DFT results

[r²SCAN+rVV10] Sn2Sb2Se5 in P-3m1: tin phonon band centre = 80 cm-1, antimony phonon band centre = 84 cm-1, selenium phonon band centre = 110 cm-1
[r²SCAN+rVV10] ZrSnS3 in Pnma: zirconium phonon band centre = 153 cm-1, tin phonon band centre = 89 cm-1, sulfur phonon band centre = 239 cm-1
[r²SCAN+U] infinite-layer SrFeO2 in P4/mmm: strontium phonon band centre = 142 cm-1, iron phonon band centre = 220 cm-1, oxygen phonon band centre = 352 cm-1
[r²SCAN] BeGeP2 in I-42d: beryllium phonon band centre = 512 cm-1, germanium phonon band centre = 205 cm-1, phosphorus phonon band centre = 319 cm-1
[r²SCAN] Nb2SrO6 in C2/m, #12: strontium phonon band centre = 130 cm-1, niobium phonon band centre = 261 cm-1, oxygen phonon band centre = 432 cm-1
[r²SCAN] MoBiO4F in C2/m, #12: bismuth phonon band centre = 99 cm-1, molybdenum phonon band centre = 297 cm-1, oxygen phonon band centre = 400 cm-1, fluorine phonon band centre = 241 cm-1
[r²SCAN] Cu2CdSnSe3S in Cm: copper phonon band centre = 111 cm-1, cadmium phonon band centre = 97 cm-1, tin phonon band centre = 138 cm-1, selenium phonon band centre = 151 cm-1, sulfur phonon band centre = 255 cm-1
[r²SCAN] zinc-blende BeS in F-43m: beryllium phonon band centre = 512 cm-1, sulfur phonon band centre = 300 cm-1